First-principles data

akimotoite (MgSiO₃), Si monovacancy (V_Si) / r2SCAN with HSE06 band edges (remark: further charges may be stable) / unpaired electrons (charge -2) 2 / unpaired electrons (charge -3) 1 / unpaired electrons (charge -4) 0.00
Ba₅Pt₂O₉ (P321, trigonal), Pt monovacancy (V_Pt), Wyckoff position 2d (1/3, 2/3, 0.9) / r2SCAN with HSE06 band edges / unpaired electrons (charge +1) 1 / unpaired electrons (charge 0) 2 / unpaired electrons (charge -1) 1 / unpaired electrons (charge -3) 1 / unpaired electrons (charge -4) 0.00
schafarzikite-type MgSb₂O₄, O-site F (F_O), Wyck. 8h, x/a = 0.13, y/b = 0.4, z/c = 0 / r2SCAN with HSE06 band edges / unpaired electrons (charge +1) 0.00 / unpaired electrons (charge 0) 1 / unpaired electrons (charge -1) 0.00
wurtzite-kesterite Cu₂ZnSiS₄, Si monovacancy (V_Si) / r2SCAN with HSE06 band edges (remark: further charges may be stable) / unpaired electrons (charge +2) 0.00 / unpaired electrons (charge -2) 2 / unpaired electrons (charge -3) 1 / unpaired electrons (charge -4) 0.00
C₁₇H₁₇O₅P (P2₁, monoclinic), H monovacancy (V_H), site 2a: 0.45 0.4 0.39 / r2SCAN+rVV10 with HSE06 band edges (remark: further charges may be stable) / unpaired electrons (charge 0) 1
baddeleyite (ZrO₂), O-site C (C_O), site multiplicity 4, Wyckoff letter e, coordinates 0.43 0.17 0.66 / r2SCAN with HSE06 band edges (remark: further charges may be stable) / unpaired electrons (charge +4) 0.00 / unpaired electrons (charge +3) 1 / unpaired electrons (charge +1) 1 / unpaired electrons (charge -1) 1 / unpaired electrons (charge -2) 0.00
ordered MoSe₁.₅S₀.₅ (P3m1, trigonal), Mo monovacancy (V_Mo), Wyck. 1b, frac. coords. 1/3 2/3 0.49 / r2SCAN+rVV10 with HSE06 band edges / unpaired electrons (charge +1) 1 / unpaired electrons (charge 0) 2 / unpaired electrons (charge -1) 3 / unpaired electrons (charge -2) 4
SrCa3Hf4O12 (Pm), La on Sr's site / r2SCAN with HSE06 band edges (remark: further charges may be stable) / unpaired electrons (charge +1) 0.00 / unpaired electrons (charge 0) 1
YSnF₇ (P2₁/c, monoclinic), Sn on the Y site (Sn_Y) / r2SCAN with HSE06 band edges / unpaired electrons (charge +1) 0.00 / unpaired electrons (charge 0) 1 / unpaired electrons (charge -1) 0.00
Y₆TeO₁₂ (R3̄, rhombohedral), O-site C (C_O), Wyck. 18f, x/a = 0.04, y/b = 0.18, z/c = 0.89 / r2SCAN with HSE06 band edges / unpaired electrons (charge +4) 0.00 / unpaired electrons (charge +3) 1 / unpaired electrons (charge +2) 0.00 / unpaired electrons (charge +1) 1 / unpaired electrons (charge 0) 0.00
Sr₇GeN₆ (Pbcn, orthorhombic), Ge monovacancy (V_Ge) / r2SCAN with HSE06 band edges / unpaired electrons (charge +4) 0.00 / unpaired electrons (charge +3) 1 / unpaired electrons (charge +1) 1 / unpaired electrons (charge 0) 0.00 / unpaired electrons (charge -1) 1 / unpaired electrons (charge -4) 0.00
tetragonal CaWO₄, Ca on the W site (Ca_W) / r2SCAN with HSE06 band edges (remark: further charges may be stable) / unpaired electrons (charge -4) 0.00
chalcopyrite AgGaSe₂ (I4̄2d, tetragonal), Ga self-interstitial (Gaᵢ) / r2SCAN with HSE06 band edges (remark: further charges may be stable) / unpaired electrons (charge +3) 0.00 / unpaired electrons (charge +2) 1 / unpaired electrons (charge +1) 0.00
Ag2BeSnSe4 (I-42m), Sb on Sn's site / r2SCAN+rVV10 with HSE06 band edges (remark: further charges may be stable) / unpaired electrons (charge 0) 1 / unpaired electrons (charge -1) 0.00
InAlTe₃ (Cc, monoclinic), In-site Fe (Fe_In) / r2SCAN+rVV10 with HSE06 band edges / unpaired electrons (charge 0) 5 / unpaired electrons (charge -1) 4
CaIn2F8 (C2/m), interstitial H / r2SCAN with HSE06 band edges / unpaired electrons (charge +1) 0.00 / unpaired electrons (charge 0) 1 / unpaired electrons (charge -1) 0.00
Sb3O4F (P21/c), F vacancy / r2SCAN with HSE06 band edges / unpaired electrons (charge +1) 0.00 / unpaired electrons (charge 0) 1 / unpaired electrons (charge -1) 0.00
ordered Mg₀.₅Hg₀.₅SiP₂ (I4̄, tetragonal), Hg monovacancy (V_Hg) / r2SCAN with HSE06 band edges (remark: further charges may be stable) / unpaired electrons (charge +4) 0.00 / unpaired electrons (charge +2) 0.00 / unpaired electrons (charge 0) 0.00 / unpaired electrons (charge -1) 1 / unpaired electrons (charge -2) 0.00
spinel Er₂MgSe₄, Mg-site Li (Li_Mg) / r2SCAN+rVV10 with HSE06 band edges (remark: further charges may be stable) / unpaired electrons (charge 0) 1 / unpaired electrons (charge -1) 0.00
ordered Ba₀.₅Ca₀.₅O (Pnma, orthorhombic), Ca on the Ba site (Ca_Ba) / r2SCAN with HSE06 band edges / unpaired electrons (charge +1) 1 / unpaired electrons (charge 0) 0.00
Na₂Se₃ (Pnma, orthorhombic), Se-site O (O_Se), 4c site (0.25, 0.25, 0.84) / r2SCAN with HSE06 band edges (remark: further charges may be stable) / unpaired electrons (charge +1) 1 / unpaired electrons (charge 0) 0.00
Rb2YScTe4 (P2/m), Rb on Y's site / r2SCAN+rVV10 with HSE06 band edges (remark: further charges may be stable) / unpaired electrons (charge -1) 1 / unpaired electrons (charge -2) 0.00
Ca2TiO4 (Pnma), V on Ti's site / r2SCAN with HSE06 band edges / unpaired electrons (charge +1) 0.00 / unpaired electrons (charge 0) 1 / unpaired electrons (charge -1) 2
CsCuS₄ (P2₁2₁2₁, orthorhombic), H interstitial (Hᵢ) / r2SCAN+rVV10 with HSE06 band edges / unpaired electrons (charge +1) 0.00 / unpaired electrons (charge 0) 1 / unpaired electrons (charge -1) 0.00
Ruddlesden-Popper Ba₂SnO₄ (I4/mmm, tetragonal), O-site F (F_O), site multiplicity 4, Wyckoff letter e, coordinates 0 0 0.16 / r2SCAN with HSE06 band edges / unpaired electrons (charge +1) 0.00 / unpaired electrons (charge 0) 1 / unpaired electrons (charge -1) 0.00
Y4Al2O9 (P21/c), Mg on Y's site, site 4e at 0.34 0.13 0.94 / r2SCAN with HSE06 band edges (remark: further charges may be stable) / unpaired electrons (charge +2) 1 / unpaired electrons (charge 0) 1 / unpaired electrons (charge -1) 0.00
Ag₂MgSiTe₄ (I4̄2m, tetragonal), Mg-site Al (Al_Mg) / r2SCAN+rVV10 with HSE06 band edges / unpaired electrons (charge +1) 0.00 / unpaired electrons (charge 0) 1
β-AgVO₃ (Cm, monoclinic), O-site Cl (Cl_O), site 2a: 0.43 0 0.85 / r2SCAN with HSE06 band edges (remark: further charges may be stable) / unpaired electrons (charge +1) 0.00 / unpaired electrons (charge 0) 1
MgGeTeO₆ (P3̄1c, trigonal), Mg on the Ge site (Mg_Ge) / r2SCAN with HSE06 band edges / unpaired electrons (charge -1) 1 / unpaired electrons (charge -2) 0.00
As₂SeS₂ (P2₁/c, monoclinic), S-site N (N_S), site multiplicity 4, Wyckoff letter e, coordinates 0.37 0.63 0.38 / r2SCAN+rVV10 with HSE06 band edges (remark: further charges may be stable) / unpaired electrons (charge +2) 1 / unpaired electrons (charge 0) 1 / unpaired electrons (charge -1) 0.00
K2NiF4-type Ca2SiO4 (I4/mmm), Fe on Ca's site / r2SCAN with HSE06 band edges / unpaired electrons (charge +2) 4 / unpaired electrons (charge +1) 5 / unpaired electrons (charge 0) 4 / unpaired electrons (charge -1) 3 / unpaired electrons (charge -2) 2
wurtzite AlN, As interstitial (Asᵢ) / r2SCAN with HSE06 band edges / unpaired electrons (charge +5) 0.00 / unpaired electrons (charge +3) 0.00 / unpaired electrons (charge +2) 1 / unpaired electrons (charge +1) 0.00 / unpaired electrons (charge 0) 1 / unpaired electrons (charge -1) 0.00